Calculated properties

Crystal, Symmetry, System, Method, Result, measured
rhombohedral RuLiF6, R-3, -, DFT (r2SCAN), bulk modulus B0 19 GPa, -
orthorhombic MoCaO3, -, -, r²SCAN+U+rVV10, net magnetic moment μ 0.00 μ_B/atom, -
monoclinic Ba4SiBr4, C2/m, -, hybrid DFT (HSE06), calculated minimum direct band gap 0.99 eV; mass density 3.73 g/cm3; energy relative to competing phases 2 meV/atom, -
NbW2Mo8, C2/m, (112) surface, DFT (r2SCAN), vacuum work function 4.54 eV, -
trigonal Ga2K2Sb2O7, P-3m1, -, DFT (r2SCAN), average volume per atom 18.1 Å^3/atom, -
monoclinic AuSCl, P2_1/c, -, HSE06+D3, average volume per atom 24.0 Å^3/atom, -
monoclinic Cd2HgTe3, Cc, -, DFT (r2SCAN), average volume per atom 35.3 Å^3/atom, -
tetragonal HgBa2, I4/mmm, -, "Eliashberg theory (on r²SCAN's linear response, with PBEsol's spin-orbit correction)", "γ (r2SCAN, with SOC correction if any) 8.85 mJ/(mol K²); anisotropic Eliashberg Tc with the r2SCAN functional (incl. SOC correction, if any) 0.0 K; electron-phonon mass enhancement parameter λ at the r2SCAN level, after any spin-orbit coupling correction 0.36; Tc from the isotropic Eliashberg equations using r2SCAN with any SOC correction applied 0.0 K; λ⟨ω²⟩ 16.1 meV²; logarithmic average phonon frequency ω_log in r2SCAN, including any spin-orbit correction 5.8 meV", -
tetragonal Ga2Co5Fe, I4/mmm, -, DFT (r2SCAN), shear modulus μ 92 GPa; E-modulus 235 GPa, -
orthorhombic zirconium oxide, Pca2_1, -, PBE0, formation energy -3.60 eV per atom, ZrO2 (phase not stated): formation enthalpy -1095 kJ/mol (298 K)
orthorhombic IrYNaO4, Amm2, -, DFT (r2SCAN), average volume per atom 11.6 Å^3/atom, -
rhombohedral GaBi3Se6, R3m, -, hybrid DFT (HSE06), calculated minimum direct band gap 0.83 eV, -
CaPtAl, Pnma, -, DFT (r2SCAN), formation energy -1.03 eV per atom, -
tetragonal ferrous selenide, P4/nmm, no spin, r²SCAN+rVV10, mass density 6.19 g/cm3; cohesive energy Ec 3.83 eV per atom; N(EF) 0.684 per eV per atom, "FeSe (P4/nmm): density 6.7 g/cm³ (300 K), cohesive energy 707 kJ/mol (heats of formation)"
Sr3TiVO7, I4mm, -, r²SCAN+U, mass density 5.13 g/cm3; energy relative to competing phases 4 meV/atom, -
BaP4Te2, Pnma, -, hybrid DFT (HSE06), calculated electronic band gap 1.70 eV, -